Q: What does PBEsol give for a (100) film of Cs2NF (about 7 Å thick (on the ordered crystal's own axes), with K for the outermost Cs)?
A: The electronic DOS in a window of about ±0.2 eV centered on the Fermi energy is 0.843 states/eV per atom.

Task: estimate the r2SCAN result for a CaC2-type C2Y(100) slab (3.6 Å film) (remark: doubtful).
Answer: electronic DOS in a window of about ±0.2 eV centered on the Fermi energy 0.333 states/eV per atom

Q: What does PBEsol give for the (10-10) surface of TaN [P-62m] (16.5 Å film)?
A: The electronic DOS in a window of about ±0.2 eV centered on the Fermi energy is 0.237 states/eV per atom.

Task: estimate the PBEsol result for collapsed tetragonal CaFe2As2 [I4/mmm].
Answer: electronic DOS in a window of about ±0.2 eV centered on the Fermi energy 0.509 states/eV per atom

Q: What does PBEsol give for the (100) surface of Cr2PAs [Pmn21] (7.8 Å film) (remark: doubtful)?
A: The electronic DOS in a window of about ±0.2 eV centered on the Fermi energy is 1.096 states/eV per atom.

Task: estimate the BLYP result for cubic AgW3 [Pm-3m, #221].
Answer: electronic DOS in a window of about ±0.2 eV centered on the Fermi energy 0.551 states/eV per atom and ⟨v_F⟩ 6.598 10⁵ m/s

Q: What does PBE give for a bcc Ta(110) slab (11.6 Å film)?
A: The electronic DOS in a window of about ±0.2 eV centered on the Fermi energy is 1.348 states/eV per atom.

Task: estimate the LDA result for a 2D slab of monoclinic NbSSe3W [Cm, #8] (1 layer).
Answer: electronic DOS in a window of about ±0.2 eV centered on the Fermi energy 0.690 states/eV per atom